Simulation summary

Q: What does LDA give for a neutral Ti monovacancy (VTi) (next to 6 Te) in Ti3Se4Te2 (P-3m1, #164) (36 atoms per supercell, pure elements as reference) (remark: doubtful: it includes the strain energy of another functional's geometry)?
A: The formation energy E_f is 3.56 eV.

Q: What does PBE give for a neutral N monovacancy (VN) (site 6 of 6) in Sc8InGaAl2N12 (P-1, #2) (24 atoms per supercell, pure elements as reference)?
A: The formation energy E_f is 3.95 eV.

Q: What does MACE-MPA-0 (machine-learned potential) give for neutral antisite Ti on the Nb sublattice (TiNb) in TiNbCo4 (F-43m, #216) (24 atoms per supercell, pure elements as reference)?
A: The formation energy E_f is -0.43 eV.

Q: What does r²SCAN give for a neutral Y monovacancy (VY) in Sc4YN5 (C2/m, #12) (50 atoms per supercell, pure elements as reference)?
A: The formation energy E_f is 9.17 eV.

Task: estimate the PBEsol result for neutral antisite Zr on the Pb sublattice (ZrPb) (5-fold site) in Pb3ZrTi2O9 (Cm, #8) (30 atoms per supercell, pure elements as reference).
Answer: formation energy E_f -2.27 eV

Task: estimate the PBEsol result for a neutral Y interstitial in LaYO3 (P2/m) (30-atom cell, from the pure elements).
Answer: formation energy E_f 4.99 eV

Task: estimate the PET-OMat-S+D3(BJ) (machine-learned potential) result for a neutral As-on-Ga antisite (next to 3 As and 1 P) in Ga2AlP2As (P3m1) (24-atom cell, from the pure elements).
Answer: formation energy E_f 2.08 eV

Q: What does PBEsol give for neutral O at an interstitial site (O_i) in Si2GeN4 (P2_1/m, #11) (28 atoms per supercell, pure elements as reference)?
A: The formation energy E_f is 1.22 eV.

Task: estimate the r²SCAN result for a neutral Al vacancy (next to 4 As) in Al4PAs3 (Amm2) (64-atom cell, from the pure elements) (remark: doubtful: it includes the strain energy of another functional's geometry).
Answer: formation energy E_f 4.65 eV

Task: estimate the WC result for a neutral Pb monovacancy (VPb) (site 2 of 3) in Pb6SnSe7 (I4/mmm, #139) (28 atoms per supercell, pure elements as reference) (remark: doubtful: it includes the strain energy of another functional's geometry).
Answer: formation energy E_f 2.94 eV

Task: estimate the PBE+D3(BJ) result for a neutral W monovacancy (VW) in WMoS2Te2 (P3m1, #156) (24 atoms per supercell, pure elements as reference).
Answer: formation energy E_f 3.53 eV

Task: estimate the PBE result for a neutral Ba monovacancy (VBa) in matlockite-type BaFCl (24 atoms per supercell, pure elements as reference).
Answer: formation energy E_f 11.04 eV

Q: What does SevenNet-0 (machine-learned potential) give for a neutral Mo monovacancy (VMo) (next to 3 Mo, 3 Nb and 2 W) in NbW3Mo3 (R3m, #160) (28 atoms per supercell, pure elements as reference)?
A: The formation energy E_f is 2.30 eV.

Task: estimate the PET-MAD-S 1.6 (machine-learned potential) result for a neutral Pt monovacancy (VPt) (site 2 of 3) in Sr4Pt3AuAs4 (Pmm2, #25) (24 atoms per supercell, pure elements as reference).
Answer: formation energy E_f 1.01 eV

Task: estimate the RPBE result for a neutral N monovacancy (VN) (next to 3 Cr and 3 W) in W2MoCrN4 (Cm, #8) (24 atoms per supercell, pure elements as reference) (remark: doubtful: it includes the strain energy of another functional's geometry).
Answer: formation energy E_f 0.17 eV

Task: estimate the MACE-MPA-0 (machine-learned potential) result for a neutral Al monovacancy (VAl) (next to 3 As and 1 Sb) in In3Al2As3Sb2 (Cm, #8) (30 atoms per supercell, pure elements as reference).
Answer: formation energy E_f 2.02 eV